First-principles data

formula	space group	functional	result	measured
ClF<sub>3</sub>	Imm2, no. 44	r2SCAN+rVV10	density 2.43 g/cm³; energy above competing phases 45 meV/atom; cohesive energy 1.68 eV/atom	ClF3 (solid, Pnma): density 2.53 g/cm³ (153 K)
BiZnO2Cl	P4mm	r2SCAN+rVV10	density 6.45 g/cm³; energy above competing phases 46 meV/atom; cohesive energy 3.77 eV/atom	-
HfTa<sub>4</sub>VO<sub>3</sub> (hafnium tantalum vanadium oxide)	Pmn2<sub>1</sub>, no. 31	DFT (PBE)	density 12.76 g/cm³; energy above competing phases 145 meV/atom; cohesive energy 7.44 eV/atom; states at Fermi level 0.58 per eV per atom	-
V<sub>12</sub>Cr intermetallic	I4/m, no. 87	DFT (PBE)	calculated band gap 0.00 eV	-
HgRuBr<sub>2</sub>F<sub>4</sub>	C2/m, no. 12	r2SCAN+rVV10	largest atomic moment 1.14 μB; magnetisation 0.00 T; lead of parallel spins over the best other order -4 meV per magnetic atom	-
PdPtGe (palladium platinum germanide)	P4/nmm, no. 129	r2SCAN meta-GGA	volume 15.9 Å³/atom	-
NaAgF<sub>3</sub> (sodium silver fluoride)	C2/c, no. 15	r2SCAN meta-GGA	calculated band gap 1.19 eV	-
KAg3S2	C2/m	r2SCAN meta-GGA	formation energy -0.49 eV/atom	-
V<sub>2</sub>F<sub>5</sub> (vanadium fluoride)	C2/c, no. 15	r2SCAN+rVV10	largest atomic moment 1.86 μB; magnetisation 0.71 T; size of the spin polarisation at Fermi level 100 %; lead of parallel spins over the best other order 9 meV per magnetic atom	-
CsHg2GaS4	I-42m	r2SCAN+rVV10	volume 25.6 Å³/atom	-
Nb<sub>2</sub>Fe<sub>2</sub>SnTe (niobium iron tin telluride)	I-42d, no. 122	r2SCAN+rVV10	volume 17.2 Å³/atom	-
TlCrSnS<sub>4</sub> (thallium chromium tin sulfide)	Pm, no. 6	r2SCAN+rVV10	calculated band gap 0.87 eV	-